With HSE06 ΔSCF on r²SCAN+rVV10 geometries, we obtain for a Si atom (in C3H9Si; bonded to 3 C, and to O of the surface) of reacted SiMe3Cl (split into C3H9Si (on O) and Cl (on Zn)) on clean surface of InGaZnO4 in the amorphous phase (0.86 nm⁻² coverage) (remark: not checked against measurements; one small patch, and a learned potential made the glass; other products may be lower) a core-level Si 2p3/2 binding-energy shift (relative to Si bonded to 3 C and Cl in gaseous SiMe3Cl) of 0.09 eV.